First-principles data

amorphous SiO2 with 4.1 OH per nm², band of the symmetric C-H stretch of CH2 bonded to two C (one mode per cell) at the reacting site before the step O-H* + O-Ru(EtCp)* → (O)2Ru* + EtCpH (earlier: Ru(EtCp)(dmpd) binds at O-H and loses dmpd as Hdmpd; dmpd = 2,4-dimethylpentadienyl), 1.5 nm² cell
functional: DFT-PBEsol
remark: not checked against measurements; one small patch, and a learned potential made the glass; rough, from few k-points
infrared intensity (per cell, summed over both in-plane directions): 18 km/mol

β-Si3N4(0001) with 6.0 NH2 and 6.0 NH per nm², band of the free N-H stretch of hydrogen-bonded NH2 bonded to Hf and Si (the lower in wavenumber of 2 such; one mode per cell) at the reacting site after the step N-HfCl(NH2)2* + NH3 → N-Hf(NH2)3* + HCl (earlier: HfCl4 binds at N-H and loses Cl as HCl, then NH3 replaces the grafted group's Cl with NH2, releasing HCl (twice)), 1.5 nm² cell
functional: rev-vdW-DF2
remark: not checked against measurements; the product may have lower forms
infrared intensity (per cell, field normal to the surface): 0.9 km/mol

fully H-covered Ge(111) surface (one terminal H per first-layer Ge), band of the rock of CH3 bonded to N (mixed with the antisymmetric N-C stretch of CH3 bonded to N; the 3rd highest in wavenumber of 3 such; 6 modes per cell) at the reacting site after the step Ge-H* + Hf(NMe2)4 → Ge-Hf(NMe2)3* + HNMe2, 1.2 nm² per periodic cell
functional: r2SCAN+rVV10
remark: not checked against measurements; the product may have lower forms
infrared intensity (per cell, field normal to the surface): 0.8 km/mol

Ir(111) with no preadsorbed species, band of the Si-H stretch of SiH bonded to three Ir (one mode per cell) at the reacting site after the step SiH3* → SiH2* + H* (earlier: SiH4 dissociates at its bond to H), 1.0 nm² per periodic cell
functional: r2SCAN+rVV10
remark: not checked against measurements; one H had left the Si atom beforehand, which the equation doesn't show; the product may have lower forms
infrared intensity (per cell, field normal to the surface): 29 km/mol

clean (0001) face of α-phase Al2O3, band of the Hf-Cl stretch of Cl bonded to Hf (mixed with the motion of the slab's own bonds; 2 modes per cell) at the reacting site after the step HfCl4 → HfCl3* + Cl*, 1.4 nm² per periodic cell
functional: DFT-PBEsol
remark: not checked against measurements; other bonds also changed, which the equation doesn't show; the product may have lower forms; less sure, as it couples to atoms that were held; rough, from few k-points
infrared intensity (per cell, summed over both in-plane directions): 130 km/mol

Si(100)-(2×1), with one H on each dimer atom, band of the Si-H stretch of SiH bonded to three Si (3 modes per cell) at the reacting site after the step Si-H* + Hf(OMe)4 → Si-Hf(OMe)3* + MeOH, 1.2 nm² cell
functional: DFT-PBEsol
remark: not checked against measurements; the product may have lower forms
infrared intensity (per cell, field normal to the surface): 42 km/mol

a-InGaZnO4 (6.9 OH/nm²), band of the O-H stretch of hydrogen-bonded OH bonded to Ga and In (the higher in wavenumber of 2 such; one mode per cell) at the reacting site after the step O-H* + O-WF5* → (O)2WF4* + HF (earlier: WF6 binds at O-H and loses F as HF), 1.2 nm² per periodic cell
functional: r2SCAN+rVV10
remark: not checked against measurements; one small patch, and a learned potential made the glass; the product may have lower forms
infrared intensity (per cell, field normal to the surface): 47 km/mol

Ru(0001) with no preadsorbed species, band of the skeletal bend at O bonded to Al, C and Ru (mixed with the skeletal bend at Al bonded to C, O and three Ru; rock of CH3 bonded to C; the lower in wavenumber of 2 such; one mode per cell) at the reacting site after the step AlMe2(OiPr) → AlMe(OiPr)* + Me*, 1.0 nm² per periodic cell
functional: r2SCAN+rVV10
remark: not checked against measurements; the product may have lower forms
infrared intensity (per cell, field normal to the surface): 2.0 km/mol

bare m-HfO2(-111), band of the Si-Cl stretch of Cl bonded to Hf and Si (mixed with the symmetric Si-Cl stretch of Cl bonded to Si; skeletal bend at Si bonded to three Cl and O; one mode per cell) at the reacting site after the step SiCl4 → SiCl3* + Cl*, 1.3 nm² per periodic cell
functional: rev-vdW-DF2
remark: not checked against measurements; the product may have lower forms
infrared intensity (per cell, field normal to the surface): 0.3 km/mol